* tetragonal Bi2MgO6 [P4_2/mnm]: r2SCANh theoretical band gap 0.97 eV [measured: band gap = 1.8 eV (approximate, n-type conducting)]
* In36GaBi35O [Cm]: DFT-r2SCAN theoretical band gap 0.00 eV
* monoclinic Hf3O7Sn [P2_1/c]: DD-r2SCANH with spin-orbit coupling theoretical band gap 3.69 eV
* Sn(SeO4)F2 [P4/n]: DFT-HSE06 theoretical band gap 5.44 eV
* monoclinic AuIn17S36Sb6 [Pm]: HSEsol theoretical band gap 1.69 eV
* hexagonal AuRhS2 [P6_3/mmc]: DFT-HSE06 theoretical band gap 1.58 eV
* hexagonal CuO2Tm [P6_3/mmc]: DFT-HSE06 (remark: 4f levels left out) theoretical band gap 3.97 eV
* ZnCl2 [P42/mnm]: an optimally tuned hybrid with spin-orbit coupling theoretical band gap 5.98 eV
* tetragonal Cs2F4Sn [I4/mmm]: DFT-HSE06 theoretical band gap 3.12 eV
* trigonal AsCuGeTe [P-3m1]: r2SCAN+rVV10 theoretical band gap 0.00 eV
* orthorhombic OSn [Cmcm]: optB86b-vdW theoretical band gap 1.24 eV [measured: OSn (P4/nmm): band gap = 0.7 eV]
* rhombohedral ordered Mg0.8Zn0.2Se [R3m]: DFT-HSE06 theoretical band gap 3.05 eV
* monoclinic Se5TeW3 [Cm]: DFT-HSE06 theoretical band gap 1.37 eV
* monoclinic F7SrTa [P2_1/m]: DD-RSH-CAM with spin-orbit coupling theoretical band gap 11.70 eV
* triclinic BiNa2S2 [P-1]: DD-r2SCANH with spin-orbit coupling theoretical band gap 1.96 eV
* Ga2SiTe [I-42d]: DFT-HSE06 theoretical band gap 1.42 eV
* monoclinic MoO14Ta2Ti2Zr [P2_1/m]: DFT-HSE06 theoretical band gap 2.82 eV
* tetragonal Cs2Li2S4Zr [P4_2/mcm]: DFT-HSE06 theoretical band gap 3.95 eV
* monoclinic ClKMgTe [P2_1/c]: DFT-HSE06 theoretical band gap 3.74 eV
* orthorhombic CsScTe3 [Cmcm]: r2SCAN+rVV10 theoretical band gap 0.00 eV
* Ti3Ru3PtAu [P2/m]: DFT-r2SCAN theoretical band gap 0.00 eV
* SbAsS3 [Pnma]: DFT-HSE06 theoretical band gap 1.90 eV [measured: SbAsS3 (amorphous): optical gap = 1.87 eV (film, 298 K, indirect allowed Tauc fit, after 532 nm laser illumination, optical transmission)]
* monoclinic NiPdSe2Te2 [Pm]: r2SCAN+rVV10 theoretical band gap 0.00 eV
* monoclinic AlAs2Ca3NaSe2 [C2/c]: an optimally tuned hybrid with spin-orbit coupling theoretical band gap 2.62 eV